DFT results

Crystal; Symmetry; System; Theory; Remark; ΔE_sub [eV]
In7AlAs8; I-4m2; Sn substituting for In (site 2 of 2), 1 in 14; HSE06; doubtful: it includes the strain energy of another functional's geometry; 1.24
Mn3 Ru3 V2; R3m, rhombohedral; substitutional Co impurity at the Ru site (site 2 of 3), 1 in 12; PET-OMat-S (machine-learned potential); -; 0.20
Hf1 Mo1 N1; P4/nmm, tetragonal; substitutional Se impurity at the N site, 1 in 8; HSE06; -; 4.58
As3 Ca2 Mg1 Rh4; P-4m2, tetragonal; substitutional P impurity at the As site (4-fold site), 1 in 12; HSE06; -; -0.84
Ge6 Ir7 Sc4; Im-3m, cubic; substitutional La impurity at the Sc site, 1 in 8; r2SCAN-L; doubtful: it includes the strain energy of another functional's geometry; 0.56
4H(b)-tantalum(IV) selenide; -; substitutional Y impurity at the Ta site (site 2 of 2), 1 in 12; rVV10; -; -0.98
CaV3Sb4; Fmmm; W substituting for V (site 1 of 2), 1 in 12; r2SCAN; -; 1.30
O6 Pb1 Sr2 Zr1; P21/c, monoclinic; substitutional Ta impurity at the Zr site, 1 in 4; HSE06; -; 1.39